When NbTaK2O6 (space group P4mm, #99) (+1.5% strain applied along the [100] axis) is calculated with PBE (remark: doubtful), the hole mass (harmonic mean over directions) is 1.570 m_e.
When Ti3HfO8 (space group Immm, #71) (under biaxial strain of +0.75% in the (001) plane) is calculated with AM05, the hole mass (harmonic mean over directions) is 2.270 m_e, the energy relative to the unstrained cell is 2.213 meV/atom and the mean in-plane stress, positive in tension is 4.383 GPa.
We ran PBEsol on YScSi2O7 (space group C2) (remark: doubtful) and found that its hole mass (harmonic mean over directions) is 2.271 m_e.
When ZnHgMgTe3 (space group Imm2, #44) (ε = +2% along [010], all other strain components zero) is calculated with LDA, the hole mass (harmonic mean over directions) is 0.141 m_e.
We ran LDA on rutile ZnF2 (space group P42/mnm, #136) and found that its hole mass (harmonic mean over directions) is 2.714 m_e.
When GaInCu2O4 (space group Pmma, #51) (+1.5% strain applied along the [001] axis) is calculated with PBE (remark: doubtful), the hole mass (harmonic mean over directions) is 1.419 m_e.
We ran r2SCAN+rVV10 on PtTiS4 (space group C2/m, #12) (in the ZrPtS4 lattice) and found that its hole mass (harmonic mean over directions) is 0.920 m_e.
When SnTi2Ca3O9 (space group Pm, #6) (in the Pb3Ti2SnO9 lattice) is calculated with LAK (remark: doubtful), the hole mass (harmonic mean over directions) is 1.732 m_e.
We ran PBEsol on TiGe3O8 (space group Immm, #71) and found that its hole mass (harmonic mean over directions) is 1.460 m_e.
We ran PBEsol on a sheet of CuInP2Se6 (+1% uniaxial strain along a shortest lattice vector) (remark: doubtful) and found that its hole mass (harmonic mean over directions) is 0.511 m_e.
We ran PBEsol on InSc2YN4 (space group R3m, #160) and found that its hole mass (harmonic mean over directions) is 0.404 m_e.
We ran PBEsol on TiAl2CaO6 (space group P4/mmm, #123) and found that its hole mass (harmonic mean over directions) is 0.604 m_e.
We ran LDA on CdZnTe2 (space group P3m1) and found that its hole mass (harmonic mean over directions) is 0.182 m_e.
We ran rSCAN on ZrTiO4 (space group R-3m, #166) and found that its hole mass (harmonic mean over directions) is 0.725 m_e.
We ran r2SCAN on SiC (space group P3m1) (+3% biaxial strain in the (10-10) plane, other dimensions held) and found that its hole mass (harmonic mean over directions) is 0.539 m_e. Measurements on unstrained SiC (4H, P63mc) find a hole mass of 1 m_e (300 K).
We ran PW91 on an atomically thin sheet of PtSnS2Se2 (+0.8% equibiaxial in-plane strain) and found that its hole mass (harmonic mean over directions) is 0.425 m_e.
We ran PBE+D3(BJ) on Al4In3P3As4 (space group R3m, #160) (under 3 GPa) and found that its hole mass (harmonic mean over directions) is 0.283 m_e.
We ran PBE on CsRbCl2 (space group P4/mmm) (+2% biaxial strain in the (001) plane, other dimensions held) (remark: doubtful) and found that its hole mass (harmonic mean over directions) is 1.753 m_e.
We ran PBE on GeSi7C8 (space group R3m) (+0.8% biaxial strain in the (0001) plane) and found that its hole mass (harmonic mean over directions) is 0.625 m_e, its energy relative to the unstrained cell is 2.358 meV/atom and its mean in-plane stress, positive in tension is 4.341 GPa.
We ran PBEsol on ReAgS4 (space group I41/amd, #141) and found that its hole mass (harmonic mean over directions) is 1.748 m_e.
When ZrSnO4 (space group Pnc2) is calculated with LDA, the hole mass (harmonic mean over directions) is 2.287 m_e.
We ran GFN1-xTB (tight binding) on W4Se7Te (space group P3m1, #156) (under biaxial strain of +1% in the (0001) plane) and found that its hole mass (harmonic mean over directions) is 0.723 m_e, its energy relative to the unstrained cell is 2.292 meV/atom and its mean in-plane stress, positive in tension is 1.905 GPa.
We ran PBEsol on Sn2As2O7 (space group P21/c, #14) and found that its hole mass (harmonic mean over directions) is 1.721 m_e.
When GeZr3O8 (space group Pmmm, #47) is calculated with PBEsol (remark: doubtful), the hole mass (harmonic mean over directions) is 1.022 m_e.